r2SCAN predicts that Li3N-type Na$_3$N (remark: doubtful) has a density of electronic states g(E) within roughly 0.2 eV on either side of the Fermi level of 0.071 states/eV per atom.
PBEsol gives strontium zirconium titanium oxide (Sr$_2$ZrTiO$_6$) in P4mm, No. 99 an ε$_∞$ (isotropic average) of 5.175, an orientationally averaged refractive index in the long-wavelength limit of 2.275 and an optical birefringence (extraordinary minus ordinary) of -0.068.
PBE predicts that copper zinc aluminum antimonide (CuZnAlSb$_2$) in Pmmm, No. 47 has a cell length a of 3.076 Å, a b-axis length of 4.069 Å, a lattice constant c of 8.750 Å, a density of 6.056 g/cm³ and a mean distance to the closest neighbouring atom of 2.708 Å.
LDA gives tungsten molybdenum selenide (WMoSe$_4$) in P-6m2, No. 187 a volume of 20 Å³ per atom.